Simulation summary

At the a learned potential, on slabs that it relaxed and DFT didn't level, B-Ta₂O₅ shows a mean surface energy γ of the equilibrium morphology (slabs relaxed by ML force field, not by DFT) of 1.25 J/m^2, an area fraction of the dominant facet family in the Wulff shape (MLIP-relaxed slabs, no DFT relaxation) of 26 %, an equilibrium morphology flatness from MLFF-optimised slabs without DFT re-optimisation of 1.06, an elongation of the Wulff construction from slabs optimized with a machine learning interatomic potential but not with DFT of 1.18 and a sphericity of the equilibrium crystal shape from slabs relaxed with a machine-learning potential rather than DFT of 0.92.
At the DD-RSH-CAM with spin-orbit coupling level, GeS₂ in I4̄2d shows a calculated bandgap energy of 4.5 eV. In the lab, GeS2 (phase not stated) shows a band gap of 3.4 eV.
According to r²SCAN, MgO in R3̄m has a calculated direct gap E_g^dir of 5.38 eV. In the lab, MgO (Fm-3m) shows a band gap of 7.7 eV (direct, optical).
According to r²SCAN+rVV10, Bi2GaZrVO9 in Cm has an atomic volume of 13 A^3/atom.
At the HSE06+D3 level, Hg₃(BF₄)₂ClF₃ in R3̄ shows a calculated direct gap E_g^dir of 3.90 eV, a calculated energy gap including spin-orbit interaction of 3.84 eV, a density of 5.91 g/cm^3 and a decomposition energy ΔE_d (compound minus competing phases) of -3 meV atom⁻¹.
According to r²SCAN, the C14 MgCo₂ (0001) surface has an electron work function of 3.4 eV.
According to r²SCAN+rVV10, ZnSnN₂ in P31m has an elastic shear modulus of 67 GPa and a Young's modulus (Y) of 175 GPa.
According to r²SCAN, NiZr₂Te₄ in C2/m (remark: the magnetic order is undecided) has a net spin moment of 0.0 μB/atom.
At the PBEsol level, BaLa₂SnOS in P4/nmm shows a net spin moment of 0.0 μB/atom.
At the r²SCAN level, Sr₄Ca₂Pb₂Mg₃NiW₄O₂₄ in P1̄ (remark: with spin-orbit coupling) shows a decomposition energy ΔE_d (compound minus competing phases) of 32 meV atom⁻¹.
At the r²SCAN+rVV10 level, Ga₃BSe₆ in P31m shows a density of 4.67 g/cm^3, a decomposition energy ΔE_d (compound minus competing phases) of 81 meV atom⁻¹ and an atomisation energy per atom of 3.63 eV per atom.
At the the study of a defect (r²SCAN, against HSE06's band edges, with one trapped carrier's self-interaction removed) level, a substitutional tellurium impurity at the iodine site in KSr₄P₂I₃ in R3̄m shows a formation energy of the defect with the Fermi level at mid-gap, under growth conditions that favour it of 0.17 eV, an acceptor-related emission peak energy of 1.62 eV and a classical energy barrier to non-radiative capture at the defect of 2.03 eV.
According to G₀W₀@r²SCAN (with r²SCAN's spin-orbit coupling added), LiCdTeCl in I212121 has a calculated lowest direct G₀W₀ quasiparticle gap including SOC of 3.58 eV and a calculated E_g,dir − E_g (G0W0+SOC) of 0.00 eV.
At the r²SCAN level, the (110) surface of BaSrTi2O6 in Fm-3m shows a specific surface energy of 1.2 J/m^2.
According to r²SCAN+rVV10, BaRh₅Sb₃ in Cmcm has an atomic volume of 20 A^3/atom.
According to r²SCAN+rVV10, La4CoNi3Al4 in Pmc21 has a formation enthalpy of -0.4 eV per atom.